{"compound": "orthorhombic BaO2 (barium peroxide)", "space_group": "Immm", "method": "r²SCAN", "wavenumber of the lowest-lying optical phonon at the Brillouin zone centre (negative if imaginary) [cm⁻¹]": 93.90}